Compound	Space group	System	Functional	Remark	Isotropic ¹¹⁹Sn hyperfine coupling constant A_iso [MHz]	Axial component b of the tin-119 hyperfine tensor (A∥ = A_iso + 2b) [MHz]
rutile SnO2	P42/mnm	Sc on Sn's site, charge +1, spin 1, about C2v symmetry, nucleus: Sn with 6 O at 2.04 to 2.09 Å, 4.81 Å from the atom with the most spin, mean of 4 alike	DD-PBE0 on HSE06 geometries	the isotropic part lacks core polarization	8.01	-0.40